Simulation summary

compound	space group	system	functional	remark	result
Mg2AgGaSe3S	Cm	-	TASK	-	optical transition energy (median) 7.738 eV
β-cristobalite-type GeO2	I-42d	-	HSE06+BSE	-	optical transition energy (median) 9.438 eV
indium tantalum oxide (InTaO4)	I41md	neutral O-site vacancy (next to 2 In and 1 Ta), 24-atom cell	r2SCAN meta-GGA	-	optical transition energy (median) 6.591 eV
CdAl4P4S	Cm	-	r2SCAN0	-	optical transition energy (median) 6.719 eV
Os2SiGe	P21	-	GW (G₀W₀@PBEsol)	-	optical transition energy (median) 3.559 eV
Mg2AsP7	P1	-	SCAN+rVV10	-	optical transition energy (median) 4.769 eV
RaAlSiH	P3m1	-	HSE06+BSE	-	optical transition energy (median) 2.918 eV
Mg8N4HF3	R-3m	-	GGA-PBEsol	-	optical transition energy (median) 7.011 eV
MgSO4	I-4	substitutional Te on the S site, 1 in 4	SCAN	-	optical transition energy (median) 12.28 eV
strontium oxide (SrO2)	Pnma	-	MGGAC	-	optical transition energy (median) 10.74 eV
YScS3	Cmcm	-	HSE06 hybrid DFT	-	optical transition energy (median) 5.929 eV
MgAg2GeSe4	C2	-	r2SCAN-L	-	optical transition energy (median) 4.535 eV
Li3PSe4	I-42m	-	GGA-PBEsol	-	optical transition energy (median) 5.299 eV
Au4SiGeO6	P1	-	r2SCAN meta-GGA	-	optical transition energy (median) 6.178 eV; E_mix (ref. Au2GeO3 and Au2SiO3, both Cc) 2.828 meV atom⁻¹
AgH4WNS4	I-4	-	TASK	-	optical transition energy (median) 5.590 eV
tantalum niobium vanadium oxide (Ta2NbVO10)	P-4m2	-	RS-DDH	-	optical transition energy (median) 7.947 eV
Cu3AgHg2Si2Se4Te4	C2	-	r2SCAN meta-GGA	-	optical transition energy (median) 3.323 eV; E_mix (ref. Cu2HgSiSe2Te2 and Ag2HgSiSe2Te2, both Aem2) 12.33 meV atom⁻¹
monoclinic Ga2S3	-	-	TASK	-	optical transition energy (median) 7.571 eV
cubic Lu2Ge2O7	-	-	GGA-PBEsol	-	optical transition energy (median) 9.274 eV
beryllium zinc telluride (BeZn4Te5)	Cm	-	HSE06 hybrid DFT	-	optical transition energy (median) 5.460 eV
zirconium molybdenum tungsten oxide (ZrMoWO8)	Cm	-	HSE06 hybrid DFT	-	optical transition energy (median) 7.989 eV
Sn2Ge2SeTe3	Cm	-	revPBE0	doubtful	optical transition energy (median) 2.466 eV
TlLaCu2Cl6	R-3	-	DD-RSH-CAM	-	optical transition energy (median) 11.92 eV
Li-Sr-Ca-Bi compound Li8SrCaBi4	P2/m	-	HSE06 hybrid DFT	-	optical transition energy (median) 3.431 eV
sodalite-type ZnO	-	neutral O interstitial, 24-atom cell	r2SCAN meta-GGA	-	optical transition energy (median) 8.818 eV
Cd4S3Te	Cm	-	r2SCAN meta-GGA	-	optical transition energy (median) 5.418 eV
MgGa2GeN4	Amm2	-	HSE06 hybrid DFT	-	optical transition energy (median) 8.788 eV
SnGeO3	R-3	-	HSE06 hybrid DFT	-	optical transition energy (median) 8.181 eV
ZnYInGeN4	C2	-	GGA-PBEsol	-	optical transition energy (median) 5.584 eV; E_mix (ref. ZnY2GeN4 and ZnIn2GeN4, both I-42m) -12.35 meV atom⁻¹
Ca2MgTeS2	Immm	-	TASK	-	optical transition energy (median) 7.481 eV
KLiAg2I4	I222	-	GGA-PBEsol	-	optical transition energy (median) 5.800 eV
MgSbSe3	R-3	-	rev-vdW-DF2	-	optical transition energy (median) 2.996 eV